r²SCAN run on Ta₂NbGe (#63) finished: volume-specific absorption cross-section σ_abs/V of a small sphere in H₂O (400–700 nm) = 12 μm²/μm³, volume-specific absorption cross-section σ_abs/V of a small sphere in H₂O (700–1350 nm) = 4.4 μm²/μm³
r2SCAN+U shifted to the HSE06 gap run on Ca₂CrTaO₆ (#87) finished: RI (long-wavelength limit) = 2.07, high-frequency dielectric constant = 4.30, refractive index at 589 nm = 2.12, Δn (long-wavelength limit) = 0.026, Δn at 589 nm = 0.026, V-number = 32
r2SCAN+rVV10 run on CaY₂Po₄ (#10) finished: energy above the ground-state hull = 14 meV atom⁻¹, cohesive energy per atom = 4.37 eV/atom, ρ = 6.87 g/cm³, DFT+SOC formation energy = -1.300 eV/atom
r²SCAN run on RbGdBeF₆ (#11) finished: ⟨q_Bader⟩(Rb) = 0.92 e, ⟨q_Bader⟩(Gd) = 2.38 e, ⟨q_Bader⟩(Be) = 1.78 e, ⟨q_Bader⟩(F) = -0.85 e
r2SCAN+U run on weberite Na₂NiCrF₇ finished: energy above the ground-state hull = 2 meV atom⁻¹, ρ = 3.55 g/cm³
r2SCAN+rVV10 run on InTeI (P21/c) finished: hole mass 16° off the a-axis = 0.62 m_e, hole mass along the b-axis = 1.4 m_e, hole effective mass at 16 degrees from the direction perpendicular to the ab plane = 2.6 m_e
r2SCAN shifted to the HSE06 gap run on Ca₂EuSbO₆ (#7) finished: absorption threshold for vertical transitions at α = 1 μm⁻¹ = 3.20 eV, calculated onset–gap separation (E_onset − E_gap) = 0.05 eV, absorption threshold for vertical transitions at α = 10 μm⁻¹ = 3.26 eV, direct optical absorption coefficient α at λ = 589 nm = 0.00 per μm, ideal solar cell efficiency η (thickness L = 0.5 μm, direct absorption) = 2.7 %
r²SCAN run on Pt3AuZn8 (I4/mmm) finished: volume = 17.4 Å^3/atom
r²SCAN run on NaSr4B3N6 (Im-3m) finished: me* = 0.40 m_e
r²SCAN run on Sc₃RhGa₅ (#38) finished: scandium 3d occupation number per atom = 1.8, DOS-weighted average of E − EF over occupied Sc 3d states = -1.81 eV, rhodium 4d occupation number per atom = 8.4, DOS-weighted average of E − EF over occupied Rh 4d states = -2.74 eV, gallium 4s occupation number per atom = 1.1, DOS-weighted average of E − EF over occupied Ga 4s states = -6.97 eV
r²SCAN run on La₂MnIr₃P₄ (#115) finished: formation energy per atom = -1.13 eV/atom
r2SCAN+rVV10 run on C10H12F6FeN4O6S2 (P-1) finished: VBM offset between the two spin channels = 1.52 eV, spin splitting between the conduction band edges = 2.09 eV
r2SCAN+rVV10 run on Ba₂SrGaO (#123) finished: absolute value of the nuclear quadrupole coupling constant of strontium = 105 MHz, frequency of the uppermost Sr NQR line = 17.5 MHz, Vzz(Ga) = 7.51 ×10²¹ V/m², Ga-site field-gradient asymmetry parameter = 0.00, absolute value of the nuclear quadrupole coupling constant of gallium = 31.1 MHz, frequency of the uppermost Ga NQR line = 15.5 MHz
r²SCAN run on C₁₀H₁₀N₂O₂S (#9) finished: r2SCAN-calculated gap in the absence of spin-orbit effects = 3.56 eV
r2SCAN+rVV10 run on VSiTe₃ (#2) finished: saturation magnetisation μ_0M_s = 0.17 T, electron spin polarisation at εF = 80 %
r2SCAN+rVV10 run on C₆H₈Cl₄N₄Pt (#15) finished: platinum 5d occupation number per atom = 7.9, occupied Pt 5d band centre relative to the VBM = -3.68 eV, carbon 2p occupation number per atom = 2.7, occupied C 2p band centre relative to the VBM = -4.81 eV, nitrogen 2p occupation number per atom = 3.6, occupied N 2p band centre relative to the VBM = -5.81 eV